DFT results

Co2IrPd (P21/m) was studied in optB88-vdW, where its near-Fermi-level density of states (DOS, window half-width ≈ 0.2 eV) equals 1.288 states/eV per atom, its spin polarization near EF equals -19.32 % and its maximum local spin moment equals 1.749 Bohr magnetons.

Within MN15-L, CoNi4Al5 (P3m1) (-3.6% isotropic strain within the (0001) plane) is found to have a near-Fermi-level density of states (DOS, window half-width ≈ 0.2 eV) of 0.609 states/eV per atom, a spin polarization near EF of -43.27 % and a maximum local spin moment of 1.808 Bohr magnetons.